First-principles data

| Compound | Symmetry | Case | Theory | Remark | Result |
|---|---|---|---|---|---|
| TiNbSiGe | Cm | - | revPBE | - | D(E) averaged from about 0.2 eV below to about 0.2 eV above E_F 0.459 states/eV per atom; mean magnitude of the group velocity on the Fermi surface 4.876 10⁵ m/s |
| CrS2 | I-42d | (110) surface, 9.0 Å film | vdW-DF-cx | - | D(E) averaged from about 0.2 eV below to about 0.2 eV above E_F 0.382 states/eV per atom; spin polarization ratio near the Fermi energy 91.53 %; max. atomic spin moment m_s 3.007 Bohr magnetons |
| NiCoGeSi (0 1 0) surface | Pmc21 | slab thickness = 17.5 Å | revPBE | - | D(E) averaged from about 0.2 eV below to about 0.2 eV above E_F 0.361 states/eV per atom |
| Ga4CoTh (1 1 0) surface | Cmcm | slab thickness = 8.0 Å | r²SCAN | - | D(E) averaged from about 0.2 eV below to about 0.2 eV above E_F 0.573 states/eV per atom |
| pyrite-type PdSe2 (0 0 1) surface | - | slab thickness = 9.4 Å | GGA-PBEsol | doubtful | D(E) averaged from about 0.2 eV below to about 0.2 eV above E_F 0.440 states/eV per atom |
| beta-AlCo | - | - | PW91 | - | D(E) averaged from about 0.2 eV below to about 0.2 eV above E_F 0.445 states/eV per atom; mean magnitude of the group velocity on the Fermi surface 3.070 10⁵ m/s |
| FeCo | - | (110) film, about 10 Å thick, with Ru for the outermost Co | WC | - | D(E) averaged from about 0.2 eV below to about 0.2 eV above E_F 1.056 states/eV per atom; spin polarization ratio near the Fermi energy -12.40 %; max. atomic spin moment m_s 2.743 Bohr magnetons |
| W | Im-3m | (110) surface, 13.4 Å film | GGA-PBE | - | D(E) averaged from about 0.2 eV below to about 0.2 eV above E_F 0.612 states/eV per atom |